DFT results

[DFT (PBEsol)] CdZnAsI (space group R3m), -1% biaxial strain in the (0001) plane: lowest optical phonon at the zone centre (negative if imaginary) = 37.23 cm⁻¹
[MACE-MPA-0+D3(BJ) (machine-learned potential)] wurtzite InSb, (0001) biaxial strain, ε = +0.8%: lowest optical phonon at the zone centre (negative if imaginary) = 33.06 cm⁻¹
[DFT (PBE)] ordered Sn0.5Si0.5O2 (space group No. 173): lowest optical phonon at the zone centre (negative if imaginary) = -64.61 cm⁻¹
[PET-MAD-S 1.6 (machine-learned potential)] cuprite (Cu2O), uniaxially strained by +1.5% along [111]: lowest optical phonon at the zone centre (negative if imaginary) = 62.23 cm⁻¹
[PET-OMAD-S (machine-learned potential)] cubic AlP, +1.12% shear deformation between [110] and [001]: lowest optical phonon at the zone centre (negative if imaginary) = 430.5 cm⁻¹
[CHGNet 0.3.0 (machine-learned potential)] antifluorite Mg2Sn (space group No. 225), under 3 GPa: lowest optical phonon at the zone centre (negative if imaginary) = 197.4 cm⁻¹
[PET-OMAD-S (machine-learned potential)] Ba2YNbO6 (space group Fm-3m), +5.4% shear strain between [110] and [001]: lowest optical phonon at the zone centre (negative if imaginary) = 47.16 cm⁻¹
[DFT (PBE)] B19 TiPd (space group Pmma), +4.5% uniaxial strain along [010]: lowest optical phonon at the zone centre (negative if imaginary) = 78.69 cm⁻¹
[DFT (PBE)] GeSb2S4, nanosheet: lowest optical phonon at the zone centre (negative if imaginary) = 32.82 cm⁻¹
[DFT (PBE)] Sr2AlBiO6 (space group No. 225), keeping the Sr2AlTaO6 lattice: lowest optical phonon at the zone centre (negative if imaginary) = -171.2 cm⁻¹
[PET-MAD-S 1.6 (machine-learned potential)] GaAl2As3 (space group No. 119), uniaxially strained by +2% along [001]: lowest optical phonon at the zone centre (negative if imaginary) = 85.98 cm⁻¹
[DFT (PBEsol)] PbSe, sheet, on the lattice of SnSe: lowest optical phonon at the zone centre (negative if imaginary) = 38.92 cm⁻¹
[MEAM (force field)] MnFe (space group P4/mmm), -4.5% biaxial strain in the (100) plane: lowest optical phonon at the zone centre (negative if imaginary) = 142.5 cm⁻¹
[PET-OMat-S (machine-learned potential)] LaHg2 (space group No. 191): lowest optical phonon at the zone centre (negative if imaginary) = 33.77 cm⁻¹
[DFT-LDA] HgZnSeTe (space group No. 160): lowest optical phonon at the zone centre (negative if imaginary) = 27.26 cm⁻¹
[MACE-MPA-0 (machine-learned potential)] NaLuBiI (space group No. 123): lowest optical phonon at the zone centre (negative if imaginary) = 36.48 cm⁻¹